Computed values

When the reaction CH3CH2OH* → CH3CH2O* + H* on Ru(0001) precovered with 4.9 C2H5 per nm² (1.02 nm² cell) is calculated with RPBE//rev-vdW-DF2 (remark: the layer has a lower arrangement that the search missed; the layer rearranges into a lower form than its reference; the search may have missed a lower arrangement of the layer; any barrier to entering the layer is left out), the transition-state level on the energy profile, with the gas-phase reactant as zero is 1.05 eV. We ran optB88-vdW//rev-vdW-DF2 on the reaction Ir(MeCp)(cod)* → Ir(cyclo[C(CH2)CHCHCHCH])(cod)* + H* on Ir(211) precovered with 7.7 CO per nm² (1.82 nm² cell, cod: 1,5-cyclooctadiene) (remark: the same calculation in rev-vdW-DF2 missed its lab check on clean surfaces' barriers; any barrier to entering the layer is left out) and found that its transition-state level on the energy profile, with the gas-phase reactant as zero is -0.90 eV. When the reaction NiCp(NO)* → Ni(NO)* + (Cp)* on Ni/Si-terminated NiSi(111) precovered with 5.2 Cl per nm² (1.16 nm² cell) is calculated with rev-vdW-DF2 (remark: this method missed its lab check on clean surfaces' barriers; the saddle has no imaginary mode on a rigid slab; the surface itself rearranges; the layer rearranges into a higher form than its reference, and a lower one may exist; the search may have missed a lower arrangement of the layer; a lower path may have been missed; DFT didn't follow the whole path), the transition-state level on the energy profile, with the gas-phase reactant as zero is 0.21 eV. When (CH3)3CN ligand loss, Mo((CH3)3CN)2(N(CH3)2)2* → Mo((CH3)3CN)(N(CH3)2)2* + (CH3)3CN*, on the (321) surface of molybdenum carrying 5.4 preadsorbed CO per nm² (cell cross-section 1.67 nm^2) is calculated with RPBE//rev-vdW-DF2 (remark: the barrier may be far too high, as the path may not begin at the reactant's lowest pose; the layer rearranges into a higher form than its reference, and a lower one may exist), the transition-state level on the energy profile, with the gas-phase reactant as zero is 2.42 eV. We ran optB88-vdW//rev-vdW-DF2 on the reaction Rh(CH2CHCHCH2)(Cp)* → Rh(cyclo[CCHCHCHCH])(CH2CHCHCH2)* + H* on Rh(111) precovered with 1.9 (Cp) per nm² (cell cross-section 1.57 nm^2) (remark: the same calculation in rev-vdW-DF2 missed its lab check on clean surfaces' barriers) and found that its transition-state level on the energy profile, with the gas-phase reactant as zero is -1.05 eV and its coverage-induced shift of the transition-state energy from its clean-surface value, both relative to the gas phase is 1.17 eV. We ran RPBE//rev-vdW-DF2 on Si2Cl6(ad) → 2 SiCl3(ad) on Si-terminated Mo3Si(110), precovered with 17.7 Mo per nm² (cell cross-section 1.35 nm^2) (remark: only an estimate, as no saddle converged; a reactant or product has no intact minimum) and found that its transition-state level on the energy profile, with the gas-phase reactant as zero is -0.09 eV. When WBr5(ads) → WBr4(ads) + Br(ads) on Si-terminated tetragonal WSi2(112), CH3-precovered at 4.8 nm⁻² (cell cross-section 1.24 nm^2) is calculated with r2SCAN+rVV10//rev-vdW-DF2 (remark: the same calculation in rev-vdW-DF2 missed its lab check on clean surfaces' barriers; the surface itself rearranges; the layer rearranges into a higher form than its reference, and a lower one may exist; any barrier to entering the layer is left out), the transition-state level on the energy profile, with the gas-phase reactant as zero is -0.69 eV. We ran r2SCAN+rVV10//rev-vdW-DF2 on hydrogen transfer to the surface (SiH2I2* → SiHI2* + H*) on Si-terminated C54-TiSi2(111) with an initial Cl adatom density of 10.3 nm⁻² (cell cross-section 1.36 nm^2) (remark: the same calculation in rev-vdW-DF2 missed its lab check on clean surfaces' barriers; the layer has a lower arrangement that the search missed; the surface itself rearranges; counts from the reactant's rearranged layer; may include a further rebuilding of the surface; the barrier may be too low, as DFT didn't follow the whole path) and found that its transition-state level on the energy profile, with the gas-phase reactant as zero is 1.12 eV. We ran optB88-vdW//rev-vdW-DF2 on the reaction SiH3N(CH3)2* → N(CH3)2* + SiH3* on Co/Si-terminated CoSi(100) precovered with 3.4 CH2CHCH2 per nm² (1.17 nm² cell) (remark: the same calculation in rev-vdW-DF2 missed its lab check on clean surfaces' barriers; the layer rearranges into a higher form than its reference, and a lower one may exist; only an estimate, as no saddle converged) and found that its transition-state level on the energy profile, with the gas-phase reactant as zero is 0.68 eV and its coverage-induced shift of the transition-state energy from its clean-surface value, both relative to the gas phase is 1.62 eV. When the reaction Sc(acac)3* → Sc(acac)2* + acac* on Al/Sc-terminated Al3Sc(111) precovered with 15.3 Al per nm² (2.03 nm² cell, acac: acetylacetonate) is calculated with RPBE//rev-vdW-DF2 (remark: the barrier may be far too high, as the path may not begin at the reactant's lowest pose; the surface itself rearranges; DFT didn't follow the whole path), the transition-state level on the energy profile, with the gas-phase reactant as zero is 1.35 eV. When cleavage of AlI3* into AlI2* and I* on IrAl(110) with Al/Ir termination and 4.9 preadsorbed I per nm² (cell cross-section 1.02 nm^2) is calculated with rev-vdW-DF2 (remark: this method missed its lab check on clean surfaces' barriers; any barrier to entering the layer is left out), the transition-state level on the energy profile, with the gas-phase reactant as zero is -0.48 eV. When the loss of one Cl atom from adsorbed AlCl3 to the Co(0001) surface, leaving AlCl2* and Cl* is calculated with RPBE//rev-vdW-DF2 (remark: it probably has a faster way to split; an earlier saddle may be higher; a reactant or product has no intact minimum), the transition-state level on the energy profile, with the gas-phase reactant as zero is -0.57 eV.